{"formula": "Mn2RuAg", "sg": "I4/mmm", "xc": "DFT-r2SCAN", "bulk modulus [GPa]": 137}
{"formula": "monoclinic TaLaO4", "xc": "DFT-r2SCAN", "bulk modulus [GPa]": 97}
{"formula": "ThY6SrON7", "sg": "P4/mmm", "xc": "r2SCAN+rVV10", "bulk modulus [GPa]": 160}
{"formula": "Cr8Sr5RbP8", "sg": "Cm", "xc": "r2SCAN+rVV10", "bulk modulus [GPa]": 30}
{"formula": "AlHf", "sg": "P4/mmm", "xc": "DFT-r2SCAN", "bulk modulus [GPa]": 118}
{"formula": "Al4Sb2Te3", "sg": "Imm2", "xc": "r2SCAN+D4", "bulk modulus [GPa]": 37}
{"formula": "Sc4Bi3Sb", "sg": "Pm-3m", "xc": "r2SCAN+rVV10", "bulk modulus [GPa]": 67}
{"formula": "CsRbPt", "sg": "P63/mmc", "xc": "r2SCAN+rVV10", "bulk modulus [GPa]": 21}
{"formula": "ZnSrO2", "sg": "Pnma", "xc": "DFT-r2SCAN", "bulk modulus [GPa]": 104}
{"formula": "In2Zn2Te5", "sg": "C2", "xc": "r2SCAN+rVV10", "bulk modulus [GPa]": 33}
{"formula": "Cu2PaSi2", "sg": "I4/mmm", "xc": "DFT-r2SCAN", "bulk modulus [GPa]": 138}
{"formula": "Ga6Ca5O14", "sg": "Cm", "xc": "DFT-r2SCAN", "bulk modulus [GPa]": 103}
{"formula": "CuAc3SiSe7", "sg": "P63", "xc": "r2SCAN+rVV10", "bulk modulus [GPa]": 55}
{"formula": "NiMg3O4", "sg": "Pm-3m", "xc": "r2SCAN+U", "bulk modulus [GPa]": 175}
{"formula": "Mo2Ni6Sb2O17", "sg": "R32", "xc": "r2SCAN+U+rVV10", "bulk modulus [GPa]": 92}
{"formula": "Au2Bi4O9", "sg": "P-421c", "xc": "DFT-r2SCAN", "bulk modulus [GPa]": 64}
{"formula": "InScTe3", "sg": "Pnma", "xc": "DFT-r2SCAN", "bulk modulus [GPa]": 21}
{"formula": "CdZn3P8", "sg": "C2", "xc": "r2SCAN+rVV10", "bulk modulus [GPa]": 76}
{"formula": "BaScSbS", "sg": "P4/nmm", "xc": "r2SCAN+rVV10", "bulk modulus [GPa]": 54}
{"formula": "Cu6Al5IrTe12", "sg": "I-4", "xc": "r2SCAN+rVV10", "bulk modulus [GPa]": 61}
{"formula": "BiZnTi2", "sg": "I4/mmm", "xc": "DFT-r2SCAN", "bulk modulus [GPa]": 39}
{"formula": "α-B", "xc": "DFT-r2SCAN", "bulk modulus [GPa]": 215, "measured": "B (β-rhombohedral (B106), R-3m): bulk modulus 184 GPa"}
{"formula": "ZrLu3C3", "sg": "I4132", "xc": "DFT-r2SCAN", "bulk modulus [GPa]": 115}
{"formula": "Ba6La6RhPd24Zn8", "sg": "Pm-3m", "xc": "DFT-r2SCAN", "bulk modulus [GPa]": 79}
{"formula": "Pb3AgK5I12", "sg": "Pm", "xc": "DFT-r2SCAN", "bulk modulus [GPa]": 5}
{"formula": "Co47FeSi23B", "sg": "Pm", "xc": "DFT-r2SCAN", "bulk modulus [GPa]": 231}
{"formula": "Co8OsO32S7", "sg": "Pm", "xc": "r2SCAN+U", "bulk modulus [GPa]": 78}
{"formula": "CoTc3Th2Si4", "sg": "Ibam", "xc": "DFT-r2SCAN", "bulk modulus [GPa]": 159}
{"formula": "PdK2C2", "sg": "P-3m1", "xc": "DFT-r2SCAN", "bulk modulus [GPa]": 38}
{"formula": "Zr4O3", "sg": "R-3m", "xc": "DFT-r2SCAN", "bulk modulus [GPa]": 151}
{"formula": "TiHf3Li8N8", "sg": "P-1", "xc": "DFT-r2SCAN", "bulk modulus [GPa]": 133}
{"formula": "AcLa2S4", "sg": "Cmcm", "xc": "DFT-PBEsol", "bulk modulus [GPa]": 70}